Computed values

We ran r2SCAN on RhSn2 (I4/mcm) and found that its ΔEf is -0.36 eV atom⁻¹.
We ran r2SCAN on Ti4TaN4 (I4/m) and found that its total magnetic moment per atom is 0.00 Bohr magnetons per atom.
We ran r2SCAN on Bi3I2O4Rb (Amm2) and found that its modulus of rigidity (G) is 20 GPa and its modulus of elasticity is 51 GPa.
When C6N4 (P21/c) is calculated with r²SCAN+rVV10, the total magnetic moment per atom is 0.00 Bohr magnetons per atom.